{"compound": "calcium copper oxide CaCuO₂", "space_group": "Cmmm", "method": "OFR2", "N(E) within ~0.2 eV of E_F [states/eV per atom]": 0.271}
{"compound": "Fe₄Pt₃Ni intermetallic", "space_group": "C2/m", "method": "r²SCAN", "N(E) within ~0.2 eV of E_F [states/eV per atom]": 0.571, "electron spin polarization in an energy window around E_F [%]": -57.67, "largest on-site spin moment [μB]": 3.264}
{"compound": "MgPd₃ intermetallic", "space_group": "Pmmn", "method": "r²SCAN", "N(E) within ~0.2 eV of E_F [states/eV per atom]": 0.670}
{"compound": "yttrium iron germanide YFe₂Ge₂", "space_group": "I4/mmm", "method": "r²SCAN", "N(E) within ~0.2 eV of E_F [states/eV per atom]": 0.344, "electron spin polarization in an energy window around E_F [%]": -10.80, "largest on-site spin moment [μB]": 2.793}
{"compound": "As₂B₄InP₃", "space_group": "R3m", "method": "r²SCAN+rVV10", "N(E) within ~0.2 eV of E_F [states/eV per atom]": 0.157}
{"compound": "ordered CsRu₂As₁.₅P₀.₅", "space_group": "Amm2", "method": "LAK", "N(E) within ~0.2 eV of E_F [states/eV per atom]": 0.523}
{"compound": "yttrium platinum boride Y₂Pt₆B", "space_group": "Fm3̄m", "system": "on the lattice of Sc2Pt6B", "method": "r²SCAN", "N(E) within ~0.2 eV of E_F [states/eV per atom]": 0.618, "C11 [GPa]": 301.5, "C12 [GPa]": 250.3, "C44 [GPa]": -84.26}
{"compound": "Y₄PtGa₃ intermetallic", "space_group": "Imm2", "system": "at 2 GPa", "method": "mBEEF", "N(E) within ~0.2 eV of E_F [states/eV per atom]": 0.644}
{"compound": "tetragonal C₂Y", "method": "DFT-LDA", "N(E) within ~0.2 eV of E_F [states/eV per atom]": 0.259, "Fermi-surface average of v_F [10⁵ m/s]": 9.286}
{"compound": "Zn₃Al₄Ga intermetallic", "space_group": "R3̄m", "system": "+2.4% shear strain between [1-100] and [11-20]", "method": "vdW-DF3-opt2", "N(E) within ~0.2 eV of E_F [states/eV per atom]": 0.343}
{"compound": "TaTi5Pt2", "space_group": "P-4m2", "system": "on the lattice of TaTi5Fe2", "method": "r²SCAN", "N(E) within ~0.2 eV of E_F [states/eV per atom]": 0.855, "modulus of rigidity (Hill average) [GPa]": 93.99, "modulus of elasticity (Hill average) [GPa]": 249.8, "C11 [GPa]": 419.5, "C12 [GPa]": 187.2, "C13 [GPa]": 150.8}
{"compound": "strontium scandium iron oxide SrSc₂FeO₆", "space_group": "R3̄", "method": "MVS", "N(E) within ~0.2 eV of E_F [states/eV per atom]": 0.513, "electron spin polarization in an energy window around E_F [%]": 100, "largest on-site spin moment [μB]": 3.481}